Formula  Symmetry  System  Theory  Remark  Result
AlI₃ on the Al/Rh-terminated (110) surface of RhAl  -  -  rev-vdW-DF2  this method missed its lab check; some starts fell apart, so it may be short-lived  adsorption energy (negative if bound) -3.07 eV; formation energy (against Al(s), HI(g) and H2(g)) -5.78 eV
regular O atom near the amorphous Al₂O₃/bixbyite In₂O₃(001) heterojunction  -  0.1 Å into the amorphous Al2O3 from interface 1, total charge +1, reaction: O-H → H on another O, sought towards the channel's middle  HISS  one path at one site in one model; not checked against measurements  forward barrier 0.05 eV; reverse barrier 0.74 eV; reaction energy (final less initial state) -0.68 eV
am-InGaZnO₄ with a surface OH concentration of 6.9 per nm²  -  C atom (in a molecule with no bond to the surface; bonded to 2 H and 2 C; one of 2 alike) of intact adsorbed Ru(EtCp)2, 0.86 nm⁻² coverage  HSE06 ΔSCF on r2SCAN+rVV10 geometries  its lab check passed, but had no case like this; one small patch, and a learned potential made the glass; the surface is metastable, as it has a lower form  core-level C 1s binding energy (from the vacuum level of the adsorbate-free surface, calibrated to one measured line) 290.15 eV
HN(CH₃)₂(ads) → N(CH₃)₂(ads) + H(ads) on CoAl(110) with mixed Al/Co termination  -  -  rev-vdW-DF2  not checked against measurements  reaction energy (each species adsorbed separately) -0.33 eV
Nd-doped layered hexagonal AlN (8.33% of cation sites, layers held flat)  -  stress-free, Al₄₄Nd₄N₄₈ SQS supercell, one configuration  LDA  not checked against measurements  lattice constant a 3.346 Å; lattice constant c 4.255 Å
c-Si  -  Li-Zn pair (Liᵢ–Zn(Si)), total spin moment of 1 μB in the 0 charge state and 0 μB in the -1 charge state  HISS  -  mass-weighted displacement ΔQ between the charge states (0/-1) 1.52 amu^½ Å; largest displacement of an atom between the charge states (0/-1) 0.13 Å
gas-phase reaction MnEt(CO)5 → MnEt(CO)4 + CO  -  -  CCSD(T)//PBE0-D3(BJ)  -  bond dissociation enthalpy at 298 K 87.1 kJ/mol
wurtzite AlN  -  substitutional Mn on the Al site, neutral defect with 4 unpaired electrons, concentration 1 × 10²⁰ cm⁻³  HSE06 (partly with r2SCAN force constants) + T-matrix and Boltzmann transport  the same calculation in r2SCAN missed its lab check; leaves out scattering by the defect's spin or reorientation  mean phonon-defect scattering rate from the mass change alone (2 THz) 0.14 ns⁻¹; mean phonon-defect scattering rate from the mass change alone (3 THz) 0.83 ns⁻¹; mean phonon-defect scattering rate from the mass change alone (4 THz) 3.5 ns⁻¹; mean phonon-defect scattering rate from the mass change alone (6 THz) 51 ns⁻¹; mean phonon-defect scattering rate from the mass change alone (8 THz) 51 ns⁻¹; mean phonon-defect scattering rate from the mass change alone (12 THz) 40 ns⁻¹
an N dangling bond (backed by two Si) near the interface of nitrided SiO2 on Si(110)  -  0.3 Å into the amorphous SiO2 from interface 2, total charge 0, reaction: N-H → bare N + H in a nearby bond  HSE06  one path at one site in one model; not checked against measurements  forward barrier 3.18 eV; reverse barrier 1.02 eV; reaction energy (final less initial state) 2.16 eV
PtAl  P213  free-standing 1.13 nm thick (111) film, 16 atomic layers, unlike faces with the top one Pt-terminated and cut 0.87 Å above the next Al layer, 300 K, current along [10-1]  PBEsol on rescaled r2SCAN geometries  not checked against measurements  ballistic conductance per width 3.13 G₀/nm; ballistic conductance per cross-sectional area 0.216 ×10¹⁵ S/m²; ratio to the bulk's ballistic conductance per area 1.07; ratio to the bulk's conductivity (at the same constant relaxation time) 0.574
V_N near the Si₃N₄/Si(001) interface  -  2.4 Å into a-Si₃N₄ from interface 1, 3 Si neighbors, EF = E_VBM(Si), N₂ molecule reference  HSE06  one site in one model; not checked against measurements  formation energy (charge 0) 4.41 eV; formation energy (charge -1) 4.63 eV
amorphous Si3N4 with 4.3 NH2 and 4.3 NH per nm²  -  reaction [CH3O3S]* + Mo(CO)6 → [CH3O3S]Mo(CO)5* + CO at a full inhibitor layer of methanesulfonic acid (bound by MeSO3H + NH2* → CH3SO3* + NH3; 3.4 per nm²), 1.16 nm² cell  r2SCAN+rVV10  one patch of a glass that a learned potential made; the slab has a lower form  reacting Mo-O distance at the transition state 2.75 Å; reacting Mo-C distance at the transition state 2.99 Å
polar orthorhombic (Pca21) ZrO2 with La on 3.12% of the cation sites, Gd on 3.12% of the cation sites and compensating vacancies on 1.56% of the O sites  -  stress-free, one quasi-random Zr30LaGdO63 cell, single domain, axis 1 the long one and 3 along the polarization as counted from fluorite  r2SCAN+rVV10  -  clamped-ion piezoelectric constant e33 0.61 C/m²; internal-strain part of the piezoelectric constant e33 -2.37 C/m²; clamped-ion elastic constant C33 408 GPa
quartz (SiO₂)  No. 154  Au interstitial, spin-polarized, total moment 1 μB at charge state 0 and 0 μB at charge state -1, not the lowest-energy structure but a metastable one at charge state -1  DD-r2SCAN  one charge is never the lowest (negative U)  transition level above valence band (0/-1) 6.73 eV; transition level below conduction band (0/-1) 3.85 eV
wurtzite GaN  No. 186  Fe interstitial, charge +3, spin 5/2, about C3v symmetry, nucleus: Ga with 4 N at 1.93 to 2.05 Å, 3.99 Å from the atom with the most spin, mean of 3 alike  HSE06  the isotropic part lacks core polarization  principal ⁶⁹Ga hyperfine value (smallest in size) 7.53 MHz; principal ⁶⁹Ga hyperfine value (middle in size) 7.54 MHz; principal ⁶⁹Ga hyperfine value (largest in size) 13.3 MHz
(010)-oriented YF₃ surface  -  reaction Y(NMe2)2* + F* + Ga(NMe2)3(g) → Y(NMe2)3* + GaF(NMe2)2(g) at a top Y atom (originally bonded to 8 F), periodic surface cell, 1.66 nm² in area  HSE06-D3(BJ)//r2SCAN+rVV10  not checked against measurements; a state may be metastable  reaction energy of the ligand's uptake 2.63 eV
freestanding Hf₀.₅Zr₀.₅O₂ membrane with (001) faces and 4 cation layers, derived from the polar oIII polymorph (Pca2_1)  -  spontaneous polarization along c, Hf and Zr on alternating atomic planes, 1 × 2 lateral cell, positive face gains and negative face loses 1 O²⁻ per 53 Å²  r2SCAN on r2SCAN+rVV10 geometries  not checked against measurements  energy of the crystal that it was cut from relative to the bulk monoclinic (P21/c) phase 55.3 meV per cation
the gas-phase dissociative ionization e⁻ + ReO2(OMe) → ReO2 + OCH3⁺ (rearranged) + 2 e⁻  -  -  PBE0-D3(BJ)//ωB97X-D3(BJ)  not checked against measurements  thermochemical threshold energy at 0 K 11.98 eV
polar orthorhombic (Pca21) Hf0.5Zr0.5O2 with Sm on 6.25% of the cation sites and compensating vacancies on 1.56% of the O sites  -  stress-free, one quasi-random Hf15Zr15Sm2O63 cell, single domain, axis 1 the long one and 3 along the polarization as counted from fluorite  r2SCAN  not checked against measurements  elastic constant C11 346 GPa; elastic constant C22 376 GPa; elastic constant C33 373 GPa; elastic constant C23 123 GPa; elastic constant C13 106 GPa; elastic constant C12 135 GPa
clean Si(001)-2×1, with one Sn atom in the nearest like top site that isn't bonded to the site  -  reaction PH3(g) → PH2* + H* (dissociative adsorption) at the two atoms of one dimer (bare Si and bare Si), 2.36 nm² cell  rev-vdW-DF2//r2SCAN+rVV10  not checked against measurements  reaction energy (from the separated reactants to the product) -2.09 eV
clean TiC (100) facet  -  MoO2Cl2 adsorbed, 10 Pa gas pressure, 1.21 nm² cell  transition-state theory on rev-vdW-DF2//r2SCAN+rVV10  not checked against measurements  log10 of the equilibrium fractional coverage by the intact molecule, ignoring reactions (250 °C) 0.0
indium gallium oxide (amorphous, 1 In per 5 Ga)  -  Ga atom (neighbours O at 1.89, 1.92, 2.04 and 2.05 Å; H at 1.62 Å; nearest metal Ga at 3.09 Å; 1.62 Å from the defect) at an O vacancy holding one H (charge +1; as H on metal; the missing O was bonded to 1 In and 2 Ga; nearest metals Ga at 1.8 Å, In at 2.2 Å, Ga at 2.3 Å, Ga at 3.4 Å and Ga at 3.7 Å)  r2SCAN ΔSCF  not checked against measurements; a learned potential made the glass; without the cell's charged background, about 0.2 eV higher per unit of positive charge  core-level Ga 2p binding-energy shift (relative to its element's mean in the defect-free film) 0.22 eV
Ru(0001) (clean surface)  -  reaction HfCp(NMe2)3 → C11H22HfN3* + H* (by C-H scission; HfCp(NMe2)3 = (cyclopentadienyl)tris(dimethylamido)hafnium) at a full inhibitor layer of pyridine (bound by pyridine → pyridine*; 2.5 per nm²), 1.57 nm² of surface per supercell  r2SCAN+rVV10  an unconfirmed saddle  Bader charge of the reacting Ru atom at the transition state 0.04 e; Bader charge of the reacting C atom at the transition state 0.60 e; Bader charge of the reacting H atom at the transition state -0.23 e
Ta  No. 229  free-standing [111] NW (diameter 0.98 nm), periodic cell of 12 atoms, current parallel to the wire, at 300 K  PBEsol on rescaled r2SCAN geometries  not checked against measurements; functionals differ widely on its moments  ballistic conductance 13.1 G₀; ballistic conductance per cross-sectional area 1.36 ×10¹⁵ S/m²; ratio to the bulk's ballistic conductance per area 0.753; ratio to the bulk's conductivity (at the same constant relaxation time) 0.463
product complex of the gas-phase silylation Mo(CH2CHCH2)Cp(CO)2 + Si2H6 → Mo(SiH3)Cp(CO)2 + SiH3CH2CHCH2  -  spin multiplicity 1  r2SCAN-D4//ωB97X-D3(BJ)  not checked against measurements  enthalpy at 298 K relative to the separated reactants -37.7 kJ/mol
Hf₅Ir₃  No. 193  after r2SCAN structural relaxation  LAK  -  product ρλ of resistivity and mean free path (constant mean free path, along a) 29.6 ×10⁻¹⁶ Ω m²; product ρλ of resistivity and mean free path (constant mean free path, along c) 13.4 ×10⁻¹⁶ Ω m²; product ρλ of resistivity and mean free path (constant mean free path, from the conductivity's mean over directions) 21.2 ×10⁻¹⁶ Ω m²
asymmetric 48.6° grain boundary (2 -5 0)/(-14 -1 8) (Σ87) in bcc Mo  -  -  r2SCAN  -  excess volume per area 0.27 Å; shortest Mo-Mo distance 2.39 Å
2×1-reconstructed clean Si(001)  -  reaction GeCl2(g) → GeCl2* (addition to dangling bonds; the Ge atom bridges the two sites) at neighbouring atoms of two dimers in one row (bare Ge and bare Ge), slab model with a 2.36 nm² lateral cell  rev-vdW-DF2//r2SCAN+rVV10  not checked against measurements; a state with two lone dangling bonds may have a lower, spin-polarized form  reaction energy (from the separated reactants to the product) -1.08 eV
clean (100)-oriented TiN surface  -  C atom (bonded to 3 H and S) of intact adsorbed MeSH, 0.86 nm⁻² coverage  RPBE ΔSCF on r2SCAN+rVV10 geometries  not checked against measurements  core-level C 1s binding-energy shift (relative to C bonded to 3 H and S in gaseous MeSH, after adding the adsorbate-free surface's work function) -2.64 eV
dissociative electron attachment to gas-phase GaClI₂ yielding Cl⁻ and GaI₂  -  -  PBE0-D3(BJ)//ωB97X-D3(BJ)  not checked against measurements  thermochemical threshold energy at 0 K 0.39 eV
2H-MoS₂  No. 194  H interstitial, 2H polytype, at the measured lattice, charge +1, atom: S with 1 H at 1.37 Å and 3 Mo at 2.37 Å, 1.4 Å from the defect  PBEsol ΔSCF on r2SCAN geometries  such values missed their lab check, which had only other elements  core-level S 2p binding-energy shift (relative to the perfect crystal) 1.97 eV
hydroxylated m-ZrO₂(-111) slab carrying 4.5 bridging OH per nm²  -  reaction [C4H10O3P]H* + HfCl4 → [C4H10O3P]HfCl3* + HCl at a full inhibitor layer of butylphosphonic acid (bound by BuPO3H2 + OH* → PC4H10O3* + H2O; 4.5 per nm²), less one molecule per cell,, 1.33 nm² of surface per supercell  optB88-vdW//r2SCAN+rVV10  not checked against measurements; a chelated product may be lower; the reference layer relaxed to a lower form  reaction energy (from the separated reactants to the separated products) -1.00 eV